Computed values

c-indium(III) oxide, indium-site aluminum neighboring oxygen-site nitrogen (Al$_{\mathrm{In}}$–N$_{\mathrm{O}}$), charge 0, spin 1/2, on the In site with 6 O at a mean 2.18 Å, about C1 symmetry, nucleus: In with 5 O at 2.11 to 2.22 Å and 1 N at 2.47 Å, 2.47 Å from the atom with the most spin
functional: PBEsol on HSE06 geometries
NQCC of ¹¹⁵In: -142 MHz
net spin within the atom's Voronoi cell: 0.020 electrons